Calculated properties

AmK3As2S8 (C2/c)
functional: r²SCAN+rVV10
site moments (Am): 5.87 μB

Cu2Sr2Cl7 (C2/m)
functional: r²SCAN+rVV10
site moments (Cu): 0.36 μB

WNi6Pt2 (P-1)
functional: r²SCAN
site moments (W): -0.05 μB

NiTi4O20P4 (P2_1/c)
functional: r²SCAN+U
site moments (Ni): 1.77 μB

Pu2LuO6 (Immm)
functional: r²SCAN
site moments (Pu): 3.31 μB

Sn2Hf2Sc2C (I4/mmm)
functional: r²SCAN
site moments (Sc): 0.04 μB
site moments (Hf): 0.04 μB

Co5NbTi4 (P4/mmm)
functional: r²SCAN
site moments (Nb): 0.29 μB

ZnSc4C2Sb (P-6m2)
functional: r²SCAN
site moments (Zn): 0.18 μB

Cs2Pd3US6 (Fmmm)
functional: r²SCAN+rVV10
site moments (U): 1.80 μB

Pu2Br2Cl3 (C2/m)
functional: r²SCAN+rVV10
site moments (Pu): 5.13 μB

NpAgTlBr6 (P-31c)
functional: r²SCAN+U
site moments (Np): 3.01 μB
site moments (Br): -0.03 μB

Sc12Fe6Al (Im-3)
functional: r²SCAN
site moments (Sc): -0.18 μB
site moments (Fe): 2.10 μB

Rh2Ru3V3 (Pmmm)
functional: r²SCAN
site moments (Rh): -0.03 μB

CaBiCr2O6 (Pmn21)
functional: r²SCAN+U
site moments (Bi): -0.04 μB
site moments (Cr): 2.23 μB

Pa2CeCs2Se6 (C2/m)
functional: r²SCAN+rVV10
site moments (Ce): 1.07 μB
site moments (Pa): 1.22 μB

PuCo2Cl8 (P-1)
functional: r²SCAN+U+rVV10
site moments (Pu): 3.90 μB

C11H8Cl2CuN2O (P-1)
functional: r²SCAN+rVV10
site moments (Cu): 0.60 μB

EuSi6ON8 (Imm2)
functional: r²SCAN
site moments (Eu): 6.80 μB

AuAgPdFe (P4mm)
functional: r²SCAN
site moments (Fe): 3.31 μB
site moments (Pd): 0.26 μB
site moments (Au): 0.03 μB

Ba2NiPt6P (R-3m)
functional: r²SCAN
site moments (Ni): 0.83 μB
site moments (Pt): 0.05 μB

VUCeO6 (P-31c)
functional: r²SCAN+U
site moments (Ce): 0.96 μB
site moments (U): 0.11 μB
site moments (V): 1.47 μB

MnPdAsO6 (C2/c)
functional: r²SCAN+U
site moments (Mn): 3.45 μB
site moments (Pd): 0.03 μB

InCeBaBr6 (P-31c)
functional: r²SCAN+U
site moments (Ce): 1.01 μB

NbCrScO6 (P-31c)
functional: r²SCAN+U
site moments (Cr): 1.72 μB

YNbSn (P4/nmm)
functional: r²SCAN
site moments (Y): 0.21 μB
site moments (Nb): 0.08 μB

Ru2MnSc (P4/mmm)
functional: r²SCAN
site moments (Mn): 3.56 μB
site moments (Ru): -0.26 μB

MnAgF6 (P-1)
functional: r²SCAN+U
site moments (Ag): -0.60 μB
site moments (Mn): 2.46 μB

KCmNb6Cl18 (R3)
functional: r²SCAN+rVV10
site moments (Cm): 6.66 μB

ZnFe4Y (F-43m)
functional: r²SCAN
site moments (Y): -0.34 μB
site moments (Fe): 2.64 μB
site moments (Zn): -0.15 μB

CoPd2Pt5 (Fmmm)
functional: r²SCAN
site moments (Co): 2.35 μB
site moments (Pd): 0.26 μB

ZrMn2Pt9 (P4/mmm)
functional: r²SCAN
site moments (Zr): -0.03 μB
site moments (Mn): 4.11 μB

ordered Rb0.5K1.5PdP (Pm)
functional: r²SCAN+rVV10
site moments (Pd): 0.15 μB